{"compound": "auricupride (AuCu₃)", "system": "(111) face, 8.7 Å film", "method": "PBE+D3(BJ)", "workfunction [eV]": 4.83}